Computed values

GaN(10-10), with one NH2 on each top Ga and one H on each top N, after adsorbing 6.1 HF per nm², reaction HF(g) → HF(surface, split or whole), 0.99 nm² cell / r²SCAN+rVV10 (remark: not checked against measurements) / average reaction energy from zero to this coverage -1.42 eV / coverage-averaged reaction energy, 4.1 nm⁻² → this coverage -1.43 eV
amorphous Ta2O5 with 4.7 OH groups/nm², N atom (in C8H19N2Ta; bonded to C and Ta) of the adsorbed product of the step O-H* + O-Ta(NtBu)(NEt2)2* → (O)2Ta(NtBu)(NEt2)* + HNEt2 (earlier: Ta(NtBu)(NEt2)3 binds at O-H and loses NEt2 as HNEt2), surface concentration Γ = 0.79 nm⁻² / HSE06 ΔSCF on r²SCAN+rVV10 geometries (remark: its lab check passed, but had no case like this; one small patch, and a learned potential made the glass; the surface is metastable, as it has a lower form; the product may have lower forms) / N 1s core-level binding energy (CLBE, from the surface's pre-adsorption vacuum level, aligned to one measured peak) 401.09 eV
dihafnium silicide [#140], N_i-V_Hf associate / r²SCAN / relaxation volume V_rel calculated with a supercell of 192 lattice sites 2.5 Å³ / minimum interatomic distance between the defect atom and Hf 2.02 Å / offset of the N atom from the centre of the vacant lattice site 1.79 Å
Cl-terminated Ge(111) (one Cl per top Ge atom) with 3.2 Cl per nm² additionally adsorbed, reaction Cl(g) → Cl(surface), surface area of 1.25 nm² per cell / rev-vdW-DF2//r²SCAN+rVV10 (remark: r2SCAN+rVV10 missed its lab check on metals; a rebuilt layer, which a real surface needn't reach) / average reaction energy from zero to this coverage -2.25 eV
second saddle point on the aqueous H2O2 cleavage path of the V-O bond of VO(OH)2-OVO(OH)2 (cluster model of V2O5) with the H2O2 O-O bond unbroken, 3 further explicit waters, etchant at 1 mol/L, a path on which the metal first binds the new group; at this point: H transfer / B3LYP-D4/C-PCM / magnitude of the imaginary wavenumber 594 cm⁻¹
CH3CH(CH3)OH* → CH3CH(CH2)OH* + H* step on the (0001) facet of Ru precovered with 2.9 TMM per nm², 1.02 nm² cell, tmm: trimethylenemethane / optB88-vdW//rev-vdW-DF2 (remark: the same calculation in rev-vdW-DF2 missed its lab check on clean surfaces' barriers; it binds differently on the clean surface) / ΔEa,app (covered − clean), with gas-phase reference states 1.28 eV
gaseous CF2Br, name: bromodifluoromethyl radical / binary-encounter-Bethe (BEB) theory on G0W0 levels//ωB97X-D3(BJ) (remark: not checked against measurements) / total electron-impact ionization cross section Q_ion(70 eV) 7.59 Å² / total electron-impact ionization cross section Q_ion(100 eV) 7.66 Å² / total electron-impact ionization cross section Q_ion(200 eV) 6.45 Å² / total electron-impact ionization cross section Q_ion(500 eV) 4.00 Å² / total electron-impact ionization cross section Q_ion(1000 eV) 2.48 Å²
SiO2(101) (α-cristobalite, 4.9 single silanols/nm²), band of the rock of CH3 bonded to N (mixed with the antisymmetric deformation of CH3 bonded to N; the highest in wavenumber of 3 such; 2 modes per cell) at the reacting site after the step O-Mo(NMe2)3* → O-MoH(NMe2)2* + MeN=CH2 (earlier: Mo(NMe2)4 binds at O-H and loses NMe2 as HNMe2), in-plane cell area of 1.6 nm² / r²SCAN+rVV10 (remark: the product may have lower forms) / fraction of the band's vibrational character from the assigned motion 61 %
gaseous NbCl5(NMe3), name: pentachloro(trimethylamine)niobium / ωB97X-D3(BJ) / min. Nb-Cl distance (centre to ligand) 2.253 Å / maximum centre-to-ligand Nb–Cl distance 2.314 Å / Nb–N distance 2.491 Å / smallest chlorine–niobium–chlorine angle 88 deg / maximum Cl–Nb–Cl valence angle 170 deg / narrowest Cl–Nb–N angle 81 deg
NH3 adsorbate on Ir(211) with an existing adlayer of 1.6 C5H4Me per nm², in-plane cell area 1.82 nm² / optB88-vdW//rev-vdW-DF2 (remark: the same calculation in rev-vdW-DF2 missed its lab check on clean surfaces) / Ead (negative = bound) -1.16 eV
gaseous AlPhCl, name: chloro(phenyl)aluminium / G0W0@ωB97X-D3(BJ)//ωB97X-D3(BJ) (remark: not checked against measurements) / binding energy of occupied level 13, counted from the highest, with levels of like energy grouped 15.6 eV / binding energy of occupied level 14, counted from the highest, with levels of like energy grouped 17.3 eV / binding energy of occupied level 15, counted from the highest, with levels of like energy grouped 19.6 eV / binding energy of occupied level 16, counted from the highest, with levels of like energy grouped 23.5 eV / binding energy of occupied level 17, counted from the highest, with levels of like energy grouped 24.6 eV / binding energy of occupied level 18, counted from the highest, with levels of like energy grouped 26.4 eV
isolated Ti adatom at the B-type step (triangular microfacet) on Rh(111) / transition-state theory on PBEsol (remark: the same calculation in r2SCAN+rVV10 missed its lab check on barriers) / edge-diffusion jump rate per path along the base of the step at 25 °C 3.2e+09 s⁻¹ / edge-diffusion jump rate per path along the base of the step at 100 °C 1.1e+10 s⁻¹ / edge-diffusion jump rate per path along the base of the step at 250 °C 4.3e+10 s⁻¹
Hf(CH3O)(MeCp)2(CH3)(NH) adsorbed on Hf/N-terminated HfN(100) / optB88-vdW//rev-vdW-DF2 (remark: the same calculation in rev-vdW-DF2 missed its lab check; some starts fell apart, so it may be short-lived) / E_f [Hf(s)/CH4(g)/H2O(g)/NH3(g)/H2(g) references] 7.86 eV
(100)-oriented Si0.5Ge0.5 with a bare surface (tilted dimers, p(2×2) superstructure), O atom (bonded to O, and to Ge of the surface) of intact adsorbed O3, surface concentration Γ = 0.82 nm⁻² / HSE06 ΔSCF on r²SCAN+rVV10 geometries (remark: one random arrangement of the alloy; at best metastable, as a reacted form is lower; less sure, as electrons probably drifted into a level that the hole pulls down) / O 1s core-level binding energy (CLBE, from the surface's pre-adsorption vacuum level, aligned to one measured peak) 536.71 eV
the reaction CH3CH2CH2CH2* → CH3CH2CH2CH* + H* on Al/Cu-terminated θ-CuAl2(101) / optB88-vdW//rev-vdW-DF2 (remark: not checked against measurements) / reaction energy at infinite separation of the adsorbed species 0.60 eV
N2H4 adsorbate on the clean (111) surface of palladium, adsorbed without dissociation, 0.95/nm² / vdW-DF2 (remark: the same calculation in r2SCAN+rVV10 missed its lab check) / energy of adsorption, negative when adsorption is favorable -0.93 eV
zinc telluride [#216], Mo_Zn / HSE (remark: spin-orbit coupling matters here, and is left out; less sure for a partly filled d or f shell; a charge may not be stable) / transition level ε(+2/+1) measured from the VBM 0.22 eV / transition level ε(+2/+1) measured down from the CBM 2.10 eV
amorphous In-Ga-Zn oxide (In:Ga:Zn = 4:1:1), In atom (bonded to 6 O at 2.12 to 2.31 Å), defect-free, quenched sample 6 / HSE06 on r²SCAN geometries (remark: such values missed their lab check, which had only other elements; a learned potential made the glass) / ¹¹⁵In nuclear quadrupole coupling constant (C_Q) 147 MHz
ordered Hf0.5Zr0.5O2 [#7], La_Zr-H_i associate, polar orthorhombic phase, Hf and Zr in alternate (001) planes, charge -1, spin 1/2, about C1 symmetry, nucleus: H with 1 O at 0.97 Å, 1 Hf at 2.36 Å, 1 Zr at 2.43 Å and 1 La at 2.94 Å, part of the defect, 2.43 Å from the atom with the most spin / PBEsol on HSE06 geometries (remark: this charge is never the stable one) / isotropic ¹H HFCC a_iso 4.00 MHz / axial component b of the ¹H hyperfine tensor (with A∥ = a + 2b) 1.81 MHz / net spin within the atom's Voronoi cell 0.005 electrons
Nb_W+C_Se complex, two substituents on neighbouring sites, in isolated free-standing monolayer 2H-WSe2 / dielectric-dependent range-separated hybrid r²SCAN (remark: a charge is only barely stable; such values missed their lab check) / transition level ε(-1/-2) measured from the VBM 2.44 eV / transition level ε(-1/-2) measured down from the CBM 0.14 eV / (-1/-2) charge transition level relative to the vacuum level -3.33 eV
baddeleyite-type hafnium oxide, Ba_Hf-Cu_i associate, charge -1, atom: Ba with 7 O at 2.36 to 2.62 Å and 1 Cu at 3.00 Å, part of the defect / HSE06 ΔSCF on r²SCAN geometries (remark: such values missed their lab check, which had only other elements) / ΔEB(Ba 3d) relative to Ba_Hf (q = -2) 0.31 eV
homogeneous gas-phase protolytic reaction between BBr3 and CH3SH producing BBr2SCH3 and HBr / ωB97M-V//ωB97X-D3(BJ) / enthalpy of reaction at 298 K -20.3 kJ/mol / ΔGr at 1 bar and 100 °C -15.8 kJ/mol / ΔGr at 1 bar and 200 °C -14.6 kJ/mol / ΔGr at 1 bar and 300 °C -13.5 kJ/mol / ΔGr at 1 bar and 400 °C -12.5 kJ/mol
a single Ta adatom on Fe(100) / transition-state theory on r²SCAN+rVV10 with RPBE's prefactor (remark: this method missed its lab check on barriers; the prefactor is assumed, and may be tenfold off) / single-path rate of place exchange between adatom and surface atom at 25 °C 0.087 s⁻¹ / single-path rate of place exchange between adatom and surface atom at 100 °C 40 s⁻¹ / single-path rate of place exchange between adatom and surface atom at 250 °C 42000 s⁻¹ / single-path rate of place exchange between adatom and surface atom at 400 °C 2e+06 s⁻¹
a-InZnO (In:Zn = 1:3), O atom (bonded to 4 Zn; 3.92 Å from the defect) at interstitial H (charge -1; as a hydroxyl; nearest metals Zn at 2.4 Å, Zn at 2.7 Å, Zn at 2.7 Å, In at 2.8 Å and In at 2.9 Å) / r²SCAN (remark: such values missed their lab check; a learned potential made the glass; it may ionize in a larger cell; metals trap two of the electrons, and in HSE06 such forms are almost never as stable as charge +1; includes a lasting rearrangement of the glass) / oxygen-17 quadrupolar coupling C_Q 1.58 MHz / EFG tensor asymmetry 0.41
bare Ag(111) surface, ordered monolayer of the thiol C12H23F3S (R-SH → RS* + ½ H2, R = 12,12,12-trifluorododecyl), 1-molecule cell, 4.63 molecules/nm² / r²SCAN+rVV10 on rev-vdW-DF2 geometries (remark: not checked against measurements) / Φ_bare 4.53 eV
*CH2CCH → *CHCCH + *H on the Al/Ru-terminated RuAl(110) facet / harmonic transition-state theory on optB88-vdW//rev-vdW-DF2 (remark: the same calculation in rev-vdW-DF2 missed its lab check on barriers) / decadic logarithm of the forward rate coefficient in s⁻¹ at 200 °C 5.9 / decadic logarithm of the forward rate coefficient in s⁻¹ at 300 °C 7.1 / decadic logarithm of the forward rate coefficient in s⁻¹ at 400 °C 8.0 / log10 of the reverse rate constant in s⁻¹ at 300 °C, per site at unit coverages 8.1
substitutional N on an O site near the amorphous HfO2/amorphous SiO2 interface, 1.3 Å from interface 1 in a-HfO2, coordinated by 3 Hf / HSE (remark: one site in one model) / net spin magnetic moment in charge state +2 1 μB / shortest interatomic distance from the N atom to a bonded neighbour, O, charge state +2 1.303 Å / IAO charge of the N atom, charge state +2 -0.33 e / max. Hirshfeld spin per atom (N, q = +2) 0.57 μB
Si–Si cleavage step in silicon wet etching by aqueous OH⁻ with N(CH3)4⁺ (cluster model SiHF2-SiH3), 3 additional explicit water molecules, 1 M preassociated etchant, associative pathway / r²SCAN-D4/SMD//B3LYP-D4 (remark: this method missed its lab check) / largest free energy barrier at 25 °C measured from the reactants or any preceding minimum 54.2 kJ/mol / log10(k_Eyring/s⁻¹) per bond at 25 °C with 1 mol/L pre-associated etchant 3.3
chlorinated α-Al2O3(0001) surface with 5.1 nm⁻² terminal Cl and 5.1 nm⁻² bridging OH, surface O atom (bonded to 2 Al, and to Si of the adsorbate; 2.0 Å below the adsorbate-free surface's top heavy atom) beside the adsorbed product of the step O-H* + SiH(NMe2)3 → O-SiH(NMe2)2* + HNMe2, surface concentration Γ = 0.73 nm⁻² / r²SCAN ΔSCF on r²SCAN+rVV10 geometries (remark: its lab check passed, but had no case like this; the product may have lower forms) / O 1s core-level binding energy (CLBE, from the surface's pre-adsorption vacuum level, aligned to one measured peak) 539.19 eV / O 1s core-level shift with respect to the substrate line 1.07 eV / initial-state component of the O 1s binding energy shift with respect to the substrate line 1.32 eV / final-state (screening) contribution to the O 1s binding energy shift from the substrate line -0.25 eV
bare bixbyite Y2O3(111), reaction Y(CF3COO)* + CF3COOH(g) → Y(CF3COO)2* + H* (on O) at a top Y atom (originally bonded to 5 O), 1.94 nm² cell / ωB97M-V//r²SCAN+rVV10 (remark: not checked against measurements; a state may be metastable) / reaction energy for uptake of the ligand -1.99 eV
a free-standing (100) film of 6 cation layers cut from polar orthorhombic (Pca21) HfO2, polar axis c, 1×2 cell, bare, doped with 1 Y for Hf and 1 interstitial H per 51 Å² cell, dopants in the middle layers / LDA on r²SCAN+rVV10 geometries (remark: not checked against measurements; the doped film is only metastable) / Y solution energy with bixbyite Y2O3 and H2O as sources and monoclinic HfO2 as sink -0.042 eV per Y / absolute change in vacuum-level offset upon doping 0.23 eV
ScAl [#221], free-standing 0.49 nm thick (111) film, 5 atomic layers, symmetric Al termination / r²SCAN (remark: partly reconstructed from the ideal cut; magnetic here, unlike the bulk, perhaps spuriously) / interplanar spacing after geometry optimisation (planes 1 and 2 from the top, negative owing to their interchange) -0.446 Å / geometry-optimised interlayer separation (layers 2 and 3 from the top) 1.601 Å / geometry-optimised interlayer separation (layers 3 and 4 from the top) 1.601 Å